Calculated properties

Pb2PtYb (P4/mmm, no. 123) by SCAN -> density of states within about 0.4 eV of the Fermi energy 0.415 states/eV per atom
SnCdCuAgS4 (I-4, no. 82) by r2SCAN meta-GGA -> cell volume per atom 23 Å³/atom
IrRu3 (P63/mmc, no. 194) by SCAN -> density of states within about 0.4 eV of the Fermi energy 0.793 states/eV per atom
wurtzite-derived zinc antimony nitride (Cmc21, no. 36) by DFT (PBEsol) -> cell volume per atom 13 Å³/atom
Cu3In (P63/mmc) by DFT (PBEsol) -> formation energy from the elements 0.0 eV/atom
PbPt2Y (P63/mmc, no. 194) by optB88-vdW (remark: doubtful: it includes the strain energy of another functional's geometry) -> formation energy from the elements -0.8 eV/atom
SnAg3 (I4/mmm, no. 139) by mBEEF -> density of states within about 0.4 eV of the Fermi energy 0.279 states/eV per atom
ZnAg2GeTe4 (I-4, no. 82) by WC (remark: doubtful: the gap is so narrow that the bands may be crossed or inverted) -> calculated energy band gap 0.0 eV
CuYMgAsP (P3m1, no. 156), SL with (m, n) = (2, 2) by r2SCAN meta-GGA -> formation energy from the elements -1.0 eV/atom
GaInPt2Si2 (P-4m2, no. 115), SL with (m, n) = (1, 1) by SevenNet-l3i5 (machine-learned potential) -> shear modulus (VRH average) 11.10 GPa, Young's modulus (Voigt–Reuss–Hill average) 32.10 GPa, largest normal-mode wavenumber at the simulation cell's Brillouin-zone center 272.1 cm⁻¹, polycrystalline Poisson's ratio ν (Hill average) 0.446, longitudinal wave speed cL in a polycrystal 3.452 km s⁻¹, aggregate shear-wave velocity VS 1.077 km s⁻¹
AuCa2N (Cmcm, no. 63) by SG4 -> calculated energy band gap 0.0 eV
Ni4Si (Cmmm, no. 65) by DFT (PBEsol) -> formation energy from the elements -0.2 eV/atom